[PBEsol on r²SCAN+rVV10 geometries] M-phase (P21/c) HfO2 (111) film with 5 layers of metal ions and vacuum on both sides, 4 O replaced by 2 F apiece on each surface per 49 Å² cell (remark: not checked against measurements): specific surface energy (mean of both faces, relative to the crystal and free HF and H2O at 0 K) = -0.64 J/m², E − E_ref (ref.: bulk monoclinic P21/c with isolated HF and H2O at 0 K) = -195.3 meV per cation, total-energy change per oxygen atom of the bare film replaced by 2 F, with uptake of HF and release of H2O (exothermic if negative) = -1.551 eV, size of the vacuum-level shift from one face to the other = 0.00 eV
[one-shot HSE06 on r²SCAN+rVV10 orbitals and geometries] nonpolar o-phase (Pbcn) Hf0.5Zr0.5O2 (111) film with 5 layers of metal ions and vacuum on both sides, cations ordered in alternating Hf and Zr planes, 2 H2O added to each face of the 48 Å² surface cell, Miller indices for a 4.9 × 5.7 × 5.2 Å cell (remark: the same calculation in r2SCAN+rVV10 missed its lab check): specific surface energy (mean of both faces, relative to the crystal and free H2O at 0 K) = 0.24 J/m², E_ads per H2O on the clean slab (negative if exothermic) = -1.585 eV